PET-OMAD-S (machine-learned potential) gives Ba₃SrGa₄Si₄ [P6̄m2] a G_H of 38.30 GPa, an E_Hill of 91.48 GPa, an elastic modulus C11 of 111.8 GPa, an elastic modulus C12 of 29.22 GPa, an elastic modulus C13 of 23.96 GPa and an elastic modulus C33 of 78.30 GPa.
DFT-PBEsol predicts that Ca₃Al₂S₆ [R3] has a G_H of 11.98 GPa, an E_Hill of 31.41 GPa, an elastic modulus C11 of 40.78 GPa, an elastic modulus C12 of 22.24 GPa and an elastic modulus C13 of 15.49 GPa.